Computed values

- trigonal Fe<sub>2</sub>Te (#164): HSE12s calculated E<sub>g</sub> 0.00 eV
- IrCo2 (P-6m2), (11-20) surface, 3.9 Å film: r²SCAN (remark: not the ground state; doubtful) E<sub>surf</sub> 2.60 J/m^2
- rhombohedral Pd<sub>2</sub>Ni<sub>3</sub> (10-11) surface (#166), 6.8 Å thick film: r²SCAN net magnetization 0.63 μB per atom
- tetragonal KNaMg<sub>2</sub>Bi<sub>2</sub> (#99), neutral vacancy on the Mg sublattice, supercell size: 24 atoms: TPSS (remark: doubtful) net μ<sub>spin</sub> per cell 0.222 μ_B, maximum spin magnetic moment on a single atom 0.046 μ_B
- tetragonal Cr<sub>3</sub>Al<sub>4</sub> (#139), neutral vacancy on the Cr sublattice (8-fold site), Cr-rich environment, 35 atoms per supercell: r²SCAN E<sub>form</sub> 1.35 eV
- NbPt2 (Immm): r²SCAN average DOS within approximately ±0.4 eV of the Fermi level 0.527 states/eV per atom
- trigonal Hf<sub>2</sub>ZrSiC<sub>4</sub> (#156), neutral Hf on the Zr site, relative to the pure elements, supercell of 32 atoms: r²SCAN E<sub>form</sub> -0.15 eV
- tetragonal TiTaSn (001) surface (#139), 14.6 Å thick film: r2SCAN+SOC (remark: doubtful: it includes the strain energy of another functional's geometry) E<sub>surf</sub> 0.90 J/m^2
- orthorhombic Zr<sub>2</sub>TiGeO<sub>8</sub> (100) surface (#65), 9.9 Å thick film: HSE06 calculated smallest valence-to-conduction band gap at the same k-point 2.787 eV
- orthorhombic Y<sub>2</sub>ScN<sub>3</sub> (#71): r2SCAN+SOC hole eff. mass (directional harmonic avg.) 0.396 m0
- WCoMg2O6 (R3), neutral O vacancy (V_O) (site 1 of 2), 40-atom cell, chemical potentials of the pure elements: HSE06 (remark: doubtful) E<sub>form</sub> 5.96 eV
- trigonal Cd<sub>2</sub>Hg<sub>2</sub>Se<sub>3</sub>Te (#156): HSE06 calculated E<sub>LUMO</sub> − E<sub>HOMO</sub> 0.178 eV